Simulation summary

(100)-oriented rutile iridium oxide surface, t<sub>film</sub> = 9.1 Å by r2SCAN+rVV10 -> electronic density of states near the Fermi level (within about 0.2 eV) 0.696 states/eV per atom
(010)-oriented Fe<sub>2</sub>CoPt surface [Immm, no. 71], t<sub>film</sub> = 8.5 Å by DFT-LDA -> electronic density of states near the Fermi level (within about 0.2 eV) 1.129 states/eV per atom, near-E<sub>F</sub> spin polarization -65.04 %, maximum spin magnetic moment on a single atom 2.858 Bohr magnetons
(001)-oriented CoNi<sub>4</sub> surface [C2/m, no. 12], t<sub>film</sub> = 10.5 Å by WC -> electronic density of states near the Fermi level (within about 0.2 eV) 1.494 states/eV per atom, near-E<sub>F</sub> spin polarization -76.70 %, maximum spin magnetic moment on a single atom 1.695 Bohr magnetons
(11-20)-oriented CdMnTe<sub>2</sub> surface [P-3m1, no. 164], t<sub>film</sub> = 6.1 Å by DFT (PBEsol) -> electronic density of states near the Fermi level (within about 0.2 eV) 0.466 states/eV per atom, near-E<sub>F</sub> spin polarization 4.10 %, maximum spin magnetic moment on a single atom 4.120 Bohr magnetons
zirconium ditelluride (ZrTe<sub>2</sub>) [P-3m1, no. 164] by DFT-LDA -> electronic density of states near the Fermi level (within about 0.2 eV) 0.345 states/eV per atom, Fermi velocity averaged over the Fermi surface 5.395 10⁵ m/s
PtCuAl4 [Cmme], (110) surface, 8.9 Å film by DFT (PBEsol) -> electronic density of states near the Fermi level (within about 0.2 eV) 0.415 states/eV per atom
tungsten digermanide (WGe<sub>2</sub>) [I4/mmm, no. 139], (110) face, t<sub>film</sub> = 7.0 Å by RPBE -> electronic density of states near the Fermi level (within about 0.2 eV) 0.594 states/eV per atom
(010)-oriented Fe<sub>2</sub>Co<sub>2</sub>PtNi surface [Amm2, no. 38], t<sub>film</sub> = 5.5 Å by DFT (PBEsol) -> electronic density of states near the Fermi level (within about 0.2 eV) 1.127 states/eV per atom, near-E<sub>F</sub> spin polarization -69.83 %, maximum spin magnetic moment on a single atom 2.978 Bohr magnetons
(010)-oriented GeSiP<sub>2</sub> surface [Cm, no. 8], t<sub>film</sub> = 8.6 Å by r2SCAN meta-GGA -> electronic density of states near the Fermi level (within about 0.2 eV) 0.234 states/eV per atom
rock-salt niobium monocarbide [Fm-3m, no. 225] by r2SCAN meta-GGA -> electronic density of states near the Fermi level (within about 0.2 eV) 0.354 states/eV per atom, Fermi velocity averaged over the Fermi surface 8.443 10⁵ m/s
titanium monosulfide (TiS), (11-20)-oriented film, thickness ≈ 8 Å, O substituted for the outermost S by DFT (PBE) (remark: doubtful) -> electronic density of states near the Fermi level (within about 0.2 eV) 0.479 states/eV per atom
rock-salt InN [Fm-3m], (001) surface, 14.0 Å film by WC -> electronic density of states near the Fermi level (within about 0.2 eV) 0.168 states/eV per atom
TiCoNi<sub>2</sub>Al<sub>2</sub> [Amm2, no. 38] by DFT-LDA -> electronic density of states near the Fermi level (within about 0.2 eV) 0.634 states/eV per atom
TiNbAl6 [C2/m], (010) surface, 9.6 Å film by DFT (PBEsol) -> electronic density of states near the Fermi level (within about 0.2 eV) 0.609 states/eV per atom
AgCrTe<sub>2</sub> [P-3m1, no. 164] by AM05 -> electronic density of states near the Fermi level (within about 0.2 eV) 0.288 states/eV per atom, Fermi velocity averaged over the Fermi surface 4.338 10⁵ m/s, near-E<sub>F</sub> spin polarization 61.72 %, maximum spin magnetic moment on a single atom 3.161 Bohr magnetons
ScZn<sub>3</sub> [P6<sub>3</sub>/mmc, no. 194] by DFT (PBE) -> electronic density of states near the Fermi level (within about 0.2 eV) 0.510 states/eV per atom
MgPdO<sub>2</sub> [R-3m, no. 166] by DFT-LDA -> electronic density of states near the Fermi level (within about 0.2 eV) 1.287 states/eV per atom, Fermi velocity averaged over the Fermi surface 1.601 10⁵ m/s
(11-20)-oriented Si<sub>2</sub>CGe surface [P6<sub>3</sub>mc, no. 186], t<sub>film</sub> = 3.4 Å by DFT (PBEsol) -> electronic density of states near the Fermi level (within about 0.2 eV) 0.100 states/eV per atom
(001)-oriented orthorhombic platinum monogermanide surface, t<sub>film</sub> = 9.3 Å by DFT (PBE) -> electronic density of states near the Fermi level (within about 0.2 eV) 0.460 states/eV per atom
zirconium carbosulfide MAX phase [P6<sub>3</sub>/mmc, no. 194] by DFT (PBE) -> electronic density of states near the Fermi level (within about 0.2 eV) 0.205 states/eV per atom
(100)-oriented TaMo surface [Cmmm, no. 65], t<sub>film</sub> = 11.2 Å by DFT (PBE) -> electronic density of states near the Fermi level (within about 0.2 eV) 1.154 states/eV per atom
GaAl [Cmmm] by DFT (PBEsol) -> electronic density of states near the Fermi level (within about 0.2 eV) 0.387 states/eV per atom
Ti [Fm-3m], (110) surface, 11.5 Å film by r2SCAN meta-GGA -> electronic density of states near the Fermi level (within about 0.2 eV) 1.353 states/eV per atom
(010)-oriented WRuO<sub>4</sub> surface [Cmmm, no. 65], t<sub>film</sub> = 13.7 Å by DFT (PBEsol) -> electronic density of states near the Fermi level (within about 0.2 eV) 0.436 states/eV per atom
Li<sub>2</sub>PdGa [F-43m, no. 216] by DFT (PBE) -> electronic density of states near the Fermi level (within about 0.2 eV) 0.370 states/eV per atom, Fermi velocity averaged over the Fermi surface 8.472 10⁵ m/s
(100)-oriented FeB-type hafnium monosilicide surface [Pnma, no. 62], t<sub>film</sub> = 10.2 Å by rev-vdW-DF2 -> electronic density of states near the Fermi level (within about 0.2 eV) 0.556 states/eV per atom
Nb<sub>3</sub>Ga<sub>2</sub> [P4/mbm, no. 127] by DFT (PBE) -> electronic density of states near the Fermi level (within about 0.2 eV) 0.410 states/eV per atom
(110)-oriented NiCuAl<sub>2</sub> surface [P4/mmm, no. 123], t<sub>film</sub> = 4.1 Å by DFT-LDA -> electronic density of states near the Fermi level (within about 0.2 eV) 0.348 states/eV per atom
(11-20)-oriented CoAgCu<sub>2</sub> surface [P-6m2, no. 187], t<sub>film</sub> = 7.8 Å by vdW-DF-C09 -> electronic density of states near the Fermi level (within about 0.2 eV) 0.732 states/eV per atom, near-E<sub>F</sub> spin polarization -45.82 %, maximum spin magnetic moment on a single atom 1.768 Bohr magnetons
(110)-oriented FeCoNi<sub>2</sub>B<sub>2</sub> surface [Fmm2, no. 42], t<sub>film</sub> = 5.4 Å by DFT (PBEsol) -> electronic density of states near the Fermi level (within about 0.2 eV) 0.947 states/eV per atom, near-E<sub>F</sub> spin polarization -44.92 %, maximum spin magnetic moment on a single atom 2.501 Bohr magnetons
4H-copper [P6<sub>3</sub>/mmc, no. 194] by PBE+D4 -> electronic density of states near the Fermi level (within about 0.2 eV) 0.313 states/eV per atom, Fermi velocity averaged over the Fermi surface 9.823 10⁵ m/s
PdNi [R-3m, no. 166] by DFT (PBE) -> electronic density of states near the Fermi level (within about 0.2 eV) 1.639 states/eV per atom, Fermi velocity averaged over the Fermi surface 2.797 10⁵ m/s, near-E<sub>F</sub> spin polarization -79.24 %, maximum spin magnetic moment on a single atom 0.873 Bohr magnetons